Q: What does rev-vdW-DF2 give for the reaction Ta((CH3)3CN)(N(CH3)2)3* → Ta((CH3)3CN)(CH3NCH2)(N(CH3)2)2* + H* on N-terminated ε-TaN(10-11) (remark: this method puts whole depositions too far uphill)?
A: The energy of reaction with all species adsorbed separately is -0.95 eV.

Task: estimate the HSE06 ΔSCF on r²SCAN geometries result for an O atom (neighbours Ga at 1.86 Å (which has 3 O), In at 2.09 Å (5 O), In at 2.43 Å (6 O); 2.89 Å from the defect) at interstitial H (charge -1; as H on metal; nearest metals Ga at 1.5 Å, Ga at 3.0 Å, In at 3.0 Å, Ga at 3.1 Å and Ga at 3.2 Å) in amorphous In-Ga oxide (In:Ga = 3:1) (remark: not checked against measurements; a learned potential made the glass; usually not the lowest form at this charge; without the cell's charged background, about 0.2 eV higher per unit of positive charge).
Answer: O 1s core-level binding energy shift relative to the O average in the defect-free film -0.61 eV

Task: estimate the transition-state theory on HSE06-D3(BJ)//r²SCAN+rVV10 with a ωB97M-V cluster correction result for the reaction AsH2* + H* → AsH* + H2(g) (elimination from an adsorbed fragment; the group's H leaves with the other site's H, and its As atom bonds to that site) at the two atoms of one dimer (Si-AsH2 and Si-H) on 2×1-reconstructed Si(001), otherwise H-terminated (2.36 nm² surface cell) (remark: not checked against measurements; a structure isn't fully relaxed).
Answer: log10 k (k in s⁻¹) at 400 °C -4.1, log10 k (k in s⁻¹) at 600 °C 0.3, log10 k (k in s⁻¹) at 800 °C 3.0 and log10 k (k in s⁻¹) at 1000 °C 4.9

Q: What does ωB97M-V//r²SCAN+rVV10 give for an inhibitor layer of acetic acid (bound by AcOH + OH* → C2H3O2* + H2O) on OH-terminated a-MoO<sub>3</sub> (4.1 OH/nm²) as a model for molybdenum native oxide (1.46 nm² supercell) (remark: r2SCAN+rVV10 missed its lab check on layers' densities and losses; one patch of a glass that a learned potential made; the full layer is unfavourable at 200 °C and 100 Pa)?
A: The differential adsorption reaction energy per molecule, 3.4 → 4.1 molecules/nm² (negative = exothermic) is 0.47 eV.